When a substitutional Ce dopant in Si is calculated with hybrid DFT (HSE06), the closest cerium–silicon distance, charge state +1 is 2.73 Å, the displacement of Ce from the lattice site in charge state +1 is 1.15 Å, the closest cerium–silicon distance, charge state 0 is 2.77 Å, the displacement of Ce from the lattice site in charge state 0 is 1.12 Å, the closest cerium–silicon distance, charge state -1 is 2.77 Å and the displacement of Ce from the lattice site in charge state -1 is 1.10 Å.